{"compound": "Mg3Sn3S4Se2", "space_group": "P3m1", "method": "PET-OMat-S (machine-learned potential)", "shear modulus (Hill average) [GPa]": 31.66, "Young's modulus (Hill average) [GPa]": 80.49, "elastic constant C11 [GPa]": 89.22, "elastic constant C12 [GPa]": 35.88, "elastic constant C13 [GPa]": 43.02, "elastic constant C33 [GPa]": 109.6}
{"compound": "TiNbPd4", "space_group": "Cmmm", "method": "HSE06", "density of states within about 0.4 eV of the Fermi level [states/eV per atom]": 0.329, "highest zone-centre vibration of the computed cell [cm⁻¹]": 241.8}